Calculations on an O vacancy near the interface of amorphous SiO2 on β-Ga2O3(010) (3.7 Å into the β-Ga2O3 from interface 1, at a site bonded to 3 Ga) with HSE (remark: one site in one model; a metastable level; this method missed its lab check; includes rebonding) yield a vertical level above valence band of β-Ga2O3 (charge +1 to +2) of 1.28 eV, an E(q = +2, geometry of q = +1) − E(q = +2, relaxed geometry) of 2.06 eV and a ΔQ (+2/+1) of 11.4 amu^½ Å.